DFT results

r2SCAN+rVV10 run on bare (0001) face of ruthenium, reaction HfCp(NMe2)3 → C11H22HfN3* + H* (by C-H scission; HfCp(NMe2)3 = (cyclopentadienyl)tris(dimethylamido)hafnium) at a full inhibitor layer of HCOOH (bound by HCOOH → CHO2* + ½ H2; 7.6 per nm²), 1.57 nm² periodic slab model (remark: an unconfirmed saddle; the inhibitors move aside, over an unknown barrier) finished: q_Bader of the reacting Ru atom at the transition state = 0.08 e, q_Bader of the reacting C atom at the transition state = 0.55 e, q_Bader of the reacting H atom at the transition state = -0.16 e